Calculated properties

- Sc₂CuAl₃ (P6̄m2): MACE-MPA-0 (machine-learned potential) (remark: without LO-TO splitting) highest Γ-point phonon frequency 386 cm-1
- TiPdGe (P-62m), +3.6% biaxial strain in the (0001) plane: GGA-PBEsol DOS within ~0.2 eV of EF 0.439 states/eV per atom, strain energy 17.61 meV per atom, ⟨σ∥⟩ (tension positive) 4.685 GPa
- GdTmIn (P63/mmc): r²SCAN DOS within ~0.4 eV of EF 1.639 states/eV per atom, spin polarization near EF -34.22 %, maximum local spin moment 6.919 μ_B
- MgScZnSn (F4̄3m): GGA-PBEsol volume per atom 20 Å^3/atom